amorphous InGaZnO4, Ga atom (bonded to 4 O at 1.81 to 1.86 Å), defect-free, quenched sample 8; r²SCAN (remark: such values missed their lab check; a learned potential made the glass; the sign means little, as η is near 1); ⁷¹Ga quadrupole coupling constant (C_Q): 14.3 MHz; quadrupolar asymmetry: 1